{"compound": "ZB GaAs", "system": "C_As–Te_As complex, q = 0, point group Cs", "method": "RPBE at r²SCAN's lattice", "mean distance from C to 4 Ga neighbours (for the defect's C, 64-site cell, one k-point) [Å]": 2.043}